Calculations on aq. H2O2 oxidation of Si(OH)2F-GeH3 (Si-Ge bond, SiGe cluster model) (3 further explicit waters, etchant at 1 mol/L, multistep oxidation) with ωB97M-V/SMD//B3LYP-D4 (remark: this method missed its lab check; the change with temperature is unreliable; ωB97M-V's barriers for Ge and SiGe are far above those from measured etch rates) yield a ΔG‡(80 °C, largest rise from reactants or any earlier minimum) of 96.7 kJ/mol and a log10 of the Eyring rate constant per bond (s⁻¹) at 80 °C and 1 M etchant of -1.4. With HSE06, we obtain for In_i near the a-HfO2/a-In3GaZn2O8 interface (2.3 Å into the amorphous In3GaZn2O8 from interface 1, bonded to 5 O at charge +3, bonded to 1 In + 4 O at charge +1) (remark: one site in one model) an integrated spin density in charge state +1 of 0.00 Bohr magnetons, a nearest-neighbor distance of the In atom, to O, charge state +1 of 2.079 Å and an IAO-based partial atomic charge on In at total charge +1 of 0.78 e. Calculations on a Ce-for-Al substitution (CeAl) in Al7BN8 (Cm, no. 8) (an ordered alloy, on the 4b site with 4 N neighbours at a mean 1.90 Å) with DD-RSH-CAM (remark: the carriers may be the host's own; a charge may not be stable; not checked against measurements) yield a lowest thermodynamically stable charge state of -2 e. With r2SCAN, we obtain for an O atom (neighbours Ga at 1.86 Å (which has 4 O), Ga at 1.94 Å (5 O), Zn at 2.05 Å (4 O), Zn at 2.17 Å (4 O); 2.48 Å from the defect) at an O vacancy holding one H (charge -1; as H on metal; the missing O was bonded to 3 Ga and 1 Zn; nearest metals Ga at 1.5 Å, Ga at 1.8 Å, Zn at 2.2 Å, Ga at 2.4 Å and Zn at 3.4 Å) in amorphous oxide with a metal composition of In:Ga:Zn = 1:4:1 (remark: not checked against measurements; a learned potential made the glass; it may ionize in a larger cell; metals trap two of the electrons, and in HSE06 such forms are almost never as stable as charge +1; without the cell's charged background, about 0.2 eV higher per unit of positive charge; with the core hole its sign may differ) an initial-state contribution to the O 1s binding energy shift from the average over O atoms in the defect-free film of -0.07 eV and an O 1s binding energy shift without final-state effects, relative to the same atom in the absence of the defect of -0.60 eV.